DFT results

With DFT (PBEsol), we obtain for Al2Ba2InS8V (P-42m, no. 111) a V/N of 25.9 Å³ per atom. Calculations on AlCuHg2Te4 (Pmn21, no. 31) (-3% uniaxial strain along [100]) with PBEsol0 (remark: doubtful: the k-mesh, or the interpolation on it, may be too coarse) yield a threshold energy for strong absorption (10 per micrometer) of 2.339 eV. With Stillinger-Weber (force field), we obtain for Hg4SSe2Te (I-42m, no. 121) a V/N of 28.6 Å³ per atom. With HSE06 hybrid DFT, we obtain for Ca2FO3Sc (P4/nmm, no. 129) a density of 3.281 g/cc, a mean nearest-neighbour (NN) spacing of 2.099 Å, an a of 4.007 Å, a c-axis lattice parameter of 12.11 Å and an average distance from the Ca site to the atoms in its nearest-neighbour shell of 2.336 Å.